[r²SCAN with HSE06 band edges] praseodymium borate (space group Pnma), fluorine on the oxygen site, Wyckoff 4c, x = 0.1, y = 0.25, z = 0.57, in the chemical potential limit that most favors the defect: formation energy with Fermi level at valence band top (charge +1) = -2.65 eV, formation energy with Fermi level at valence band top (charge 0) = 2.42 eV, formation energy with Fermi level at valence band top (charge -1) = 6.49 eV
[DFT-r2SCAN] BaPt2O6(10-12) surface (space group P-31m), terminated by O over Pt: moment within spheres of topmost atoms (Pt) = 0.68 μB
[DFT-r2SCAN] HfO2 (space group P42/nmc), (101) surface, ending in O over O and 2 Hf, from the bulk band edges: ionization potential = 7.53 eV
[DFT-HSE06] SrBi2O6 (space group P-31m), Cl on O's site (remark: further charges may be stable): transition level above valence band (+1/-1) = 2.75 eV, transition level below conduction band (+1/-1) = 0.02 eV